Simulation summary

formula	system	method	remark	log10 of the net rate per site in s⁻¹, ignoring competing reactions (150 °C)	log10 of the net rate per site in s⁻¹, ignoring competing reactions (250 °C)	log10 of the net rate per site in s⁻¹, ignoring competing reactions (350 °C)	log10 of the net rate per site in s⁻¹, ignoring competing reactions (450 °C)
amorphous Si3N4 with surface densities of 4.3 NH2 and 4.3 NH per nm²	reaction N-H* + Ge2H6 → N-GeH2(GeH3)* + H2, surface cell area 1.16 nm², p = 10 Pa	transition-state theory on optB88-vdW//r2SCAN+rVV10	r2SCAN+rVV10 missed its lab check on sticking probabilities; its edge-sharing tetrahedra may be unusually reactive; one patch of a glass that a learned potential made; the slab has a lower form; with estimated vibrations	-14.6	-11.7	-9.6	-8.1
clean Ru(0001) surface	reaction benzotriazole → C6H4N3* + H* (by C-H scission), surface cell area 1.01 nm², p = 10 Pa	transition-state theory on r2SCAN+rVV10	this method missed its lab check on sticking probabilities; assumes that the H is carried off; with estimated vibrations	3.5	4.3	4.3	4.3